With PET-OMat-S (machine-learned potential), we obtain for a neutral copper antisite on the sodium site (CuNa) in CuNaRbP (space group P2_1/m) (32-atom supercell, elemental reference states) a formation energy of 0.82 eV.
Calculations on tellurium at the zirconium position (TeZr) in pyrochlore lanthanum zirconium oxide (1 in every 8 substituted) with HSE12 yield a computed widest gap near the Fermi level of 4.779 eV and a computed gap between filled and empty levels of 4.779 eV.
With LDA, we obtain for a neutral Si vacancy (site 1 of 2) in SnSi3O8 (space group C2) (24-atom cell, from the pure elements) (remark: doubtful: it includes the strain energy of another functional's geometry) a formation energy of 16.88 eV.
Calculations on the (0 1 0) surface plane of ZrBa2Li2S5 (space group C2/m) (8.0 Å thick) with PBEsol yield an ionization energy of 4.82 eV.
Calculations on a Bi dopant on an Ir site in IrNb (space group P4/mmm, tetragonal) (1 in 16) with r²SCAN+SOC yield a density of states within about 0.4 eV of the Fermi level of 0.705 states/eV per atom.
Calculations on a neutral Si vacancy in GdAl2Si2 (space group P-3m1) (30-atom cell, from the pure elements) with HSE06 (remark: doubtful: it includes the strain energy of another functional's geometry) yield a formation energy of 1.87 eV.
With DD-r²SCANH, we obtain for a neutral Se interstitial in K2SnSe3 (space group P-1) (36-atom cell) a computed widest gap near the Fermi level of 3.262 eV and a computed gap between filled and empty levels of 3.262 eV.
Calculations on the (11-20) surface plane of In2Zn2YLa (space group P-3m1) (9.3 Å thick) with vdW-DF3-opt2 yield a computed band gap of 0.00 eV.
Calculations on half-Heusler RhHfAs with r2SCAN yield a volume of 18.4 Å³/atom.
With r²SCAN+D3(BJ), we obtain for a 2D sheet of VSe2 (vanadium(IV) selenide) (space group R3m) (1L) a formation energy of -0.75 eV/atom.
Calculations on chlorine at the phosphorus position (ClP) in Ba4GeP (space group P4/mmm) (1 in every 4 substituted) with PBEsol yield a substitution energy of -0.66 eV.
With GAM, we obtain for the (1 0 0) surface plane of Ag8Au (space group I4/mmm) (8.6 Å thick) a work function of 3.96 eV.
Calculations on germanium at the aluminum position (GeAl) (next to 4 P) in Al2Ga3P3Sb2 (space group R3m) (12.5% Ge doping) with r2SCAN yield a lattice constant a of 4.073 Å, a lattice constant c of 49.67 Å, a mean distance from the doped site to its 4 nearest neighbours of 2.476 Å and a change in volume per atom of 0.463 %.
With r2SCAN, we obtain for cobalt at the copper position (CoCu) (site 3 of 6) in Cu2Ag (space group Cm) (1 in every 24 substituted) a substitution energy of 0.62 eV.
Calculations on a neutral cadmium antisite on the zinc site (CdZn) (site 1 of 2) in Zn2CdMgTe4 (space group I-4) (40-atom host supercell) with r2SCAN yield a mean outward shift of the defect site's first shell of neighbours of 0.154 Å and a largest shift of a host atom of 0.155 Å.
With HSE06, we obtain for Sn2FeBa3O9 (space group P-3m1) a largest spin moment on one atom of 3.780 μB.
Calculations on a 2D sheet of ScGe2Sb3Te8 (space group Cm) (1L) with rVV10 yield a cleavage energy of 0.44 J/m2.
Calculations on H2HgNBr (space group Pmma) with LDA yield a hole mass (harmonic mean over directions) of 0.711 m_e, a shear modulus (Hill average) of 12.74 GPa, a Young's modulus (Hill average) of 35.08 GPa, a highest zone-centre vibration of the computed cell of 3147 cm⁻¹, a Poisson's ratio (Hill average) of 0.377 and a longitudinal speed of sound in a polycrystal of 3.140 km/s.
Calculations on zirconium at the vanadium position (Zr(V)) in indium orthovanadate-V (1 in every 4 substituted) with N12 yield a net spin moment of the cell of 0.999 μB and a largest spin moment on one atom of 0.411 μB.
With PBEsol, we obtain for monoclinic Cu2SiS3 (space group Cc) a volume of 17.1 Å³/atom.
With r²SCAN+rVV10, we obtain for copper at the cobalt position (CuCo) in SnCoF6 (space group R-3) (1 in every 4 substituted) a net spin moment of the cell of 10 μB and a largest spin moment on one atom of 2.743 μB.
With SOGGA, we obtain for the (1 0 0) surface plane of In2Au2La (space group I4/mmm) (4.4 Å thick) a density of states within about 0.2 eV of the Fermi level of 1.162 states/eV per atom.
Calculations on rhodium at the cobalt position (RhCo) (6-fold site) in Al5Co2 (space group P6_3/mmc) (1 in every 8 substituted) with r2SCAN yield a lattice constant a of 7.673 Å, a lattice constant c of 7.545 Å, a mean distance from the doped site to its 6 nearest neighbours of 2.405 Å and a change in volume per atom of 1.936 %.
With HSE06+D3(BJ), we obtain for Sn2Ti2SSe7 (space group P1) a density of states within about 0.4 eV of the Fermi level of 0.213 states/eV per atom.